DFT results

| crystal | functional | remark | result |
|---|---|---|---|
| Zr2InN(0001)/boron subphosphide (0001) stack | r²SCAN+rVV10 | - | shortest distance across the interface 2.24 Å; dipole-induced potential shift at the interface -0.136 eV |
| Fm-3m CaF2(110) on F-43m SiGe(110), fit 2 | r²SCAN+rVV10 with HSE06 band edges | - | valence-band edge of CaF2 above that of SiGe -5.78 eV; conduction-band edge of CaF2 above that of SiGe 2.71 eV |
| silica(110) (I-42d)/ScAlN2(010) [wurtzite (10-10)] stack, lattice match 3 | r²SCAN+rVV10 | - | work of separation 2.30 J m-2; shortest distance across the interface 1.70 Å; dipole-induced potential shift at the interface 2.47 eV |
| titanium trialuminide (001)/calcium fluoride (111) stack, lattice match 2 | r²SCAN+rVV10 | this method failed a lab check: work of separation | work of separation 0.599 J m-2 |